First-principles data

| formula | symmetry | system | method | remark | result | lab value |
|---|---|---|---|---|---|---|
| tetragonal Au3MgMn2 | P4/mmm | - | GGA-PBEsol | not the ground state | cell volume per atom 16 Å³ per atom | - |
| monoclinic S4Se2SnTa2 | C2/m | - | r²SCAN | - | near-Fermi-level density of states (DOS, window half-width ≈ 0.2 eV) 0.168 states/eV per atom | - |
| Cu4MnSe4 | I-42m | at 8 GPa | GGA-PBEsol | - | net magnetization 0.3 Bohr magnetons per atom | - |
| Ti3Zn | Pm-3n | - | HISS | - | minimum optical phonon frequency ω_min at the Γ point (imaginary modes negative) 128.9 1/cm | - |
| rhombohedral CdO2Sr | R-3m | - | DFT-LDA | - | minimum optical phonon frequency ω_min at the Γ point (imaginary modes negative) 102.9 1/cm | - |
| monoclinic Al2Ga2InN5 | Cm | - | GGA-PBEsol | - | Hill shear modulus 96.04 GPa; E_VRH 244.7 GPa; max. Γ phonon freq. (computed cell) 737.0 1/cm; alloy formation enthalpy from the Imm2 parent compounds Ga3Al2N5 and In3Al2N5 15.09 meV/atom; Poisson's ratio (Hill) 0.274; Vickers hardness (empirical model) 14.50 GPa | - |
| monoclinic ordered Rb0.5K0.5Se3 | C2/m | - | r²SCAN | - | crystallographic density D_x 3.860 g/cc; mean nearest-neighbor separation 2.524 Å; unit cell dimension a 9.466 Å; b lattice parameter 6.345 Å; c lattice constant 8.627 Å; angle β between the conventional lattice vectors a and c 96.45 degrees | - |
| PtRh3 | P4/mmm | - | DFT-LDA | - | near-Fermi-level density of states (DOS, window half-width ≈ 0.2 eV) 1.379 states/eV per atom; mean Fermi velocity ⟨v_F⟩ 4.050 10⁵ m/s | - |
| Ca4SeTe3 | Cmmm | -3% uniaxial strain along [010] | GGA-PBEsol | doubtful | static relative permittivity 13 | - |
| trigonal Al5As5GaSb | P3m1 | -4.5% biaxial strain in the (0001) plane, other dimensions held | TPSSh | - | computed bandgap energy 0.7 eV | - |
| InGa2AlSb4 | I-42m | - | GGA-PBEsol | - | cell volume per atom 30 Å³ per atom | - |
| Nb5Ag | Cmmm | on the lattice of Nb5Cu | HSE | - | minimum optical phonon frequency ω_min at the Γ point (imaginary modes negative) 111.3 1/cm | - |
| InGaAl2P4 | P-42m | - | DFT-LDA | - | formation energy from the elements -0.4 eV/atom | - |
| Au2AgZn4 | R-3m | on the lattice of Au2CuZn4 | DFT-LDA | - | near-Fermi-level density of states (DOS, window half-width ≈ 0.2 eV) 0.246 states/eV per atom | - |
| BaCaAuAs | F-43m | on the lattice of BaCaAuSb | TM | - | computed bandgap energy 0.5 eV | - |
| orthorhombic Ga3P2Se | Immm | - | GGA-PBEsol | - | crystallographic density D_x 5.555 g/cc; mean nearest-neighbor separation 2.536 Å; unit cell dimension a 3.665 Å; b lattice parameter 5.155 Å; c lattice constant 11.08 Å; mean Ga-site bond distance (CN = 6) 2.596 Å | - |
| trigonal Pt2SSe5Zr | P3m1 | - | MS-B86bl | - | near-Fermi-level density of states (DOS, window half-width ≈ 0.2 eV) 0.109 states/eV per atom | - |
| triclinic OPScSe2Te | P1 | - | HSE | - | computed bandgap energy 1.6 eV | - |
| Ni2AuZn | C2/m | - | HSE | doubtful: the cell isn't fully relaxed | near-Fermi-level density of states (DOS, window half-width ≈ 0.4 eV) 0.280 states/eV per atom; spin polarization near the Fermi level -19.87 %; maximum local spin moment 0.843 μB | - |
| trigonal CdHg2S4Zn | P3m1 | - | r²SCAN | - | hole effective mass m_h* harmonically averaged over directions 0.243 m_e | - |
| cubic Al2In6O | Fm-3m | on the lattice of Sc6Al2O | HSE | - | minimum optical phonon frequency ω_min at the Γ point (imaginary modes negative) -51.47 1/cm | - |
| trigonal Cd5HgS6 | P31m | - | DFT-LDA | - | computed bandgap energy 0.6 eV | - |
| orthorhombic CNRb | Pmmn | on the lattice of KCN | HSE06+BSE | - | lowest direct exciton binding energy 3.008 eV; E_X (lowest bright state) 3.945 eV; RI at 589 nm (incl. excitons) 1.588 | - |
| monoclinic Br4CaCl2Mn | C2 | - | HSE | doubtful: it includes the strain energy of another functional's geometry | alloy formation enthalpy from the C2 parent compounds CaMnCl6 and CaMnBr6 -2.684 meV/atom | - |
| monoclinic AlCu2 | P21/m | - | GGA-PBEsol | - | crystallographic density D_x 6.886 g/cc; mean nearest-neighbor separation 2.488 Å; unit cell dimension a 4.055 Å; b lattice parameter 2.992 Å; c lattice constant 6.361 Å; angle β between the conventional lattice vectors a and c 105.7 degrees | - |
| tetragonal O2Se | P42/mbc | - | HSE06+D3(BJ) | - | formation energy from the elements -0.7 eV/atom | formation enthalpy = -56.4 kcal/mol (298 K) |
| Mn4FeNi3 | Fmm2 | - | r²SCAN | doubtful: the cell isn't fully relaxed | computed bandgap energy 0.0 eV | - |
| La2W4SiGe3C2 | I4mm | -1.6% uniaxial strain along [110] | HSE | - | near-Fermi-level density of states (DOS, window half-width ≈ 0.4 eV) 0.297 states/eV per atom; E_strain 5.464 meV/atom; σ (uniaxial, tension positive) -6.734 GPa | - |
| tetragonal KN3 | I4/mcm | - | RPA@r²SCAN | - | formation energy from the elements 0.0 eV/atom | formation enthalpy = -0.33 kcal/mol |
| cubic IrMgSc2 | Fm-3m | - | AM05+SOC | - | cell volume per atom 18 Å³ per atom | - |
| Cu3Ni4Ge2 | P-3m1 | - | r²SCAN | - | cell volume per atom 11 Å³ per atom | - |
| Ga2S2Te | I41md | +0.75% biaxial strain in the (110) plane | MACE-MPA-0 (machine-learned potential) | - | cell volume per atom 28 Å³ per atom | - |